Simulation summary

At the r2SCAN molecular dynamics level, a recoiling N atom in Si3N4 (β-Si3N4 structure, on a threefold axis, bonded to 3 Si, 182-atom cell at 0 K, kicked along [-0.73 0.22 0.51 1], 40° from pointing at a bonded neighbour, on a line that passes 0.4 Å from the Si atom 4.3 Å ahead, one trajectory after a recoil of 15.7 eV) (remark: may depend on what counts as a vacant site) shows a number of vacant N sites left of 0.00 and a number of vacant Si sites left of 0.00.